Computed values

We ran DFT-PBE on the (1 0 0) NbTiO4 surface (space group I-4m2) (7.8 Å film) and found that its mean NN distance is 1.889 Å, its slab thickness between the outermost nuclei is 6.234 Å and its minimum interatomic distance is 1.801 Å.
We ran DFT-PBEsol on a neutral Se-on-S antisite (site 2 of 2) in Cd5ZnS2Se4 (space group P3m1) (36-atom cell, from the pure elements) and found that its formation energy E_f is 0.1 eV.
We ran DFT-PBE on the (1 0 0) Cd3SSeTe surface (space group Imm2) (6.6 Å film) and found that its ionization potential (IP) is 5.4 eV.
When the (10-11) Mg2BaSb2 surface (space group P-3m1) (7.4 Å film) is calculated with DFT-PBE, the surface energy per unit area is 0.6 J/m2.